DFT results

crystal & space group & theory & result & expt. \\
\hline
Ti2PbSrO6 & Pmm2, No. 25 & HSE06+BSE & refractive index at 589 nm including excitonic effects 2.512 & Pb0.5Sr0.5TiO3 (alloy): refractive index 2.27 (film, at 532 nm) \\
Zn3CdRh2 & Cmmm, No. 65 & DFT (r2SCAN) & lowest zone-centre optic mode frequency (negative when imaginary) 101.5 1/cm & - \\
Cs6OTe2 & Fm-3m, No. 225 & DD-RSH-CAM & computed Eg^dir 2.926 eV & - \\
Cd4MgTe5 & I-4m2, No. 119 & hybrid DFT (HSE06) & unit-cell edge length a 4.630 Å; lattice constant c 32.67 Å; density ρ 5.273 g/cm³; avg. NN distance rNN 2.829 Å; shortest Te nearest-neighbour distance 2.802 Å; largest Te–ligand distance in the first coordination shell 2.844 Å & - \\